Compound & Case & Method & Remark & Initial-state In 1s binding-energy shift (relative to its element's mean in the defect-free film) [eV] & Initial-state In 1s binding-energy shift (relative to the same atom without the defect) [eV] \\
\hline
InGaZnO$_{4}$ with an amorphous structure & In atom (bonded to 5 O and 1 H; to 6 O without the defect; 2.14 Å from the defect) at an O vacancy holding two H (charge +2; as one H on metal and a hydroxyl; the missing O was bonded to 2 In and 1 Ga; nearest metals Ga at 1.8 Å, In at 2.1 Å, In at 3.0 Å, Ga at 3.7 Å and Ga at 3.7 Å) & DFT (r2SCAN) & not checked against measurements; a learned potential made the glass; without the cell's charged background, about 0.2 eV higher per unit of positive charge; with the core hole its sign may differ & 0.15 & 0.65 \\